Task: estimate the r2SCAN result for ordered LaMo0.5W0.5N3 [R3].
Answer: onset of strong absorption (10 per μm) 2.029 eV, reflectance at 589 nm 43.91 %, refractive index at 589 nm 4.816, extinction coefficient at 589 nm 0.719, refractive index at 193 nm 2.137 and extinction coefficient at 193 nm 1.371

Task: estimate the r2SCAN+D3(BJ) result for MgIn2SnO6 [P-3m1] (on the lattice of MgGa2SnO6).
Answer: onset of strong absorption (10 per μm) 3.246 eV, reflectance at 589 nm 13.81 %, refractive index at 589 nm 2.163, extinction coefficient at 589 nm 0.184, refractive index at 193 nm 2.028 and extinction coefficient at 193 nm 0.538

Task: estimate the HSE06+D3 result for C6H12N2Te4 [P-1].
Answer: onset of strong absorption (10 per μm) 2.373 eV, reflectance at 589 nm 19.45 %, refractive index at 589 nm 2.519, extinction coefficient at 589 nm 0.355, refractive index at 193 nm 2.014 and extinction coefficient at 193 nm 1.291

Experimentally, unstrained AgAlSe2 (chalcopyrite, I-42d) has a refractive index of 2.47.
Task: estimate the PBEsol result for chalcopyrite AgAlSe2 [I-42d] (ε = +1.6% along [110], all other strain components zero).
Answer: onset of strong absorption (10 per μm) 2.614 eV, reflectance at 589 nm 26.29 %, refractive index at 589 nm 3.085, extinction coefficient at 589 nm 0.232, refractive index at 193 nm 1.993 and extinction coefficient at 193 nm 2.043

Task: estimate the HSE06 result for ordered K2Na0.5Li0.5BP2 [Cm] (pressurized to 1 GPa).
Answer: onset of strong absorption (10 per μm) 3.002 eV, reflectance at 589 nm 17.89 %, refractive index at 589 nm 2.466, extinction coefficient at 589 nm 0.000, refractive index at 193 nm 1.801 and extinction coefficient at 193 nm 1.195

Task: estimate the HSE06 result for Cs2LaYO4 [P2/m].
Answer: onset of strong absorption (10 per μm) 6.053 eV, reflectance at 589 nm 9.684 %, refractive index at 589 nm 1.904, extinction coefficient at 589 nm 0.000, refractive index at 193 nm 2.392 and extinction coefficient at 193 nm 0.231

Q: What does evGW0@PBEsol give for monoclinic Ba2BiTaO6 (ε = +1.5% along [001], all other strain components zero)?
A: The onset of strong absorption (10 per μm) is 4.286 eV, the reflectance at 589 nm is 14.86 %, the refractive index at 589 nm is 2.254, the extinction coefficient at 589 nm is 0.000, the refractive index at 193 nm is 2.630 and the extinction coefficient at 193 nm is 1.525.

Task: estimate the DD-r2SCANH result for NaCuSe [Cmme] (biaxial ε∥ = -2%, (001) plane).
Answer: onset of strong absorption (10 per μm) 4.533 eV, reflectance at 589 nm 13.75 %, refractive index at 589 nm 2.179, extinction coefficient at 589 nm 0.000, refractive index at 193 nm 2.018 and extinction coefficient at 193 nm 1.624

Task: estimate the mBJ result for Al2GeS [I-42d].
Answer: onset of strong absorption (10 per μm) 2.603 eV, reflectance at 589 nm 29.93 %, refractive index at 589 nm 3.416, extinction coefficient at 589 nm 0.011, refractive index at 193 nm 1.418 and extinction coefficient at 193 nm 1.981

Q: What does HSE06 give for FeSO4 [C2/c]?
A: The onset of strong absorption (10 per μm) is 4.198 eV, the reflectance at 589 nm is 6.249 %, the refractive index at 589 nm is 1.667, the extinction coefficient at 589 nm is 0.000, the refractive index at 193 nm is 1.748 and the extinction coefficient at 193 nm is 0.000.

Task: estimate the HSE06+D3(BJ) result for ZnSeO4 [I41/a] (-0.75% strain applied along the [100] axis).
Answer: onset of strong absorption (10 per μm) 5.497 eV, reflectance at 589 nm 9.246 %, refractive index at 589 nm 1.874, extinction coefficient at 589 nm 0.000, refractive index at 193 nm 2.187 and extinction coefficient at 193 nm 0.363

Q: What does r2SCAN give for GaB3NPAs2 [Cm]?
A: The onset of strong absorption (10 per μm) is 2.923 eV, the reflectance at 589 nm is 30.06 %, the refractive index at 589 nm is 3.424, the extinction coefficient at 589 nm is 0.104, the refractive index at 193 nm is 2.647 and the extinction coefficient at 193 nm is 3.014.

Task: estimate the TM result for ordered CdS0.8Se0.2 [I4/m] (+2% strain applied along the [001] axis).
Answer: onset of strong absorption (10 per μm) 2.590 eV, reflectance at 589 nm 30.42 %, refractive index at 589 nm 3.451, extinction coefficient at 589 nm 0.165, refractive index at 193 nm 1.510 and extinction coefficient at 193 nm 1.840

Q: What does HSE12s give for As2SeO6 [Ccce]?
A: The onset of strong absorption (10 per μm) is 3.638 eV, the reflectance at 589 nm is 21.35 %, the refractive index at 589 nm is 2.718, the extinction coefficient at 589 nm is 0.000, the refractive index at 193 nm is 2.556 and the extinction coefficient at 193 nm is 1.759.

Q: What does r2SCAN+D3(BJ) give for AsF3 [Ama2]?
A: The onset of strong absorption (10 per μm) is 6.209 eV, the reflectance at 589 nm is 5.153 %, the refractive index at 589 nm is 1.587, the extinction coefficient at 589 nm is 0.000, the refractive index at 193 nm is 2.485 and the extinction coefficient at 193 nm is 0.563.

Task: estimate the r2SCAN result for ScInC3N6 [Cm].
Answer: onset of strong absorption (10 per μm) 3.312 eV, reflectance at 589 nm 18.72 %, refractive index at 589 nm 2.526, extinction coefficient at 589 nm 0.001, refractive index at 193 nm 1.995 and extinction coefficient at 193 nm 0.998

Q: What does RS-DDH give for BeMnS2 [I-42d]?
A: The onset of strong absorption (10 per μm) is 4.170 eV, the reflectance at 589 nm is 16.38 %, the refractive index at 589 nm is 2.360, the extinction coefficient at 589 nm is 0.000, the refractive index at 193 nm is 2.888 and the extinction coefficient at 193 nm is 0.794.

Task: estimate the PBEsol result for Ag2BiScSe4 [Amm2].
Answer: onset of strong absorption (10 per μm) 1.575 eV, reflectance at 589 nm 39.58 %, refractive index at 589 nm 4.044, extinction coefficient at 589 nm 1.154, refractive index at 193 nm 1.476 and extinction coefficient at 193 nm 1.544

Task: estimate the SCAN+rVV10 result for SrCaSb4O8 [Cm].
Answer: onset of strong absorption (10 per μm) 3.527 eV, reflectance at 589 nm 14.29 %, refractive index at 589 nm 2.215, extinction coefficient at 589 nm 0.000, refractive index at 193 nm 1.849 and extinction coefficient at 193 nm 1.125

Q: What does r2SCAN give for BaLa2PbO6 [R-3]?
A: The onset of strong absorption (10 per μm) is 3.432 eV, the reflectance at 589 nm is 13.76 %, the refractive index at 589 nm is 2.179, the extinction coefficient at 589 nm is 0.000, the refractive index at 193 nm is 2.056 and the extinction coefficient at 193 nm is 1.625.

In the lab, unstrained BN (cubic (zincblende), F-43m) shows a refractive index of 2.117 (at 589 nm, 300 K).
Task: estimate the r2SCAN result for BN [F-43m] (+3.6% shear strain between [110] and [001]).
Answer: onset of strong absorption (10 per μm) 9.316 eV, reflectance at 589 nm 12.77 %, refractive index at 589 nm 2.112, extinction coefficient at 589 nm 0.000, refractive index at 193 nm 2.340 and extinction coefficient at 193 nm 0.000

Q: What does r2SCAN give for LiSeAsS [Cm] (+1% biaxial strain in the (100) plane, other dimensions held)?
A: The onset of strong absorption (10 per μm) is 0.852 eV, the reflectance at 589 nm is 37.43 %, the refractive index at 589 nm is 3.082, the extinction coefficient at 589 nm is 1.744, the refractive index at 193 nm is 2.167 and the extinction coefficient at 193 nm is 1.490.

Q: What does r2SCAN give for NaScW2O8 [P-3m1]?
A: The onset of strong absorption (10 per μm) is 4.878 eV, the reflectance at 589 nm is 10.80 %, the refractive index at 589 nm is 1.979, the extinction coefficient at 589 nm is 0.000 and the refractive index at 193 nm is 1.750.

Q: What does r2SCAN+rVV10 give for ordered Mg0.5Cd0.5GeO2 [Pmm2]?
A: The onset of strong absorption (10 per μm) is 1.681 eV, the reflectance at 589 nm is 28.56 %, the refractive index at 589 nm is 2.735, the extinction coefficient at 589 nm is 1.168, the refractive index at 193 nm is 1.825 and the extinction coefficient at 193 nm is 0.951.